Al₂MgGeN₄ [Pmn2₁, No. 31], wavelength: 589
functional: DFT-HSE06
real part of the complex refractive index at 589 nm from HSE06 bands: 2.06
birefringence at 589 nm from the HSE06 band structure: 0.032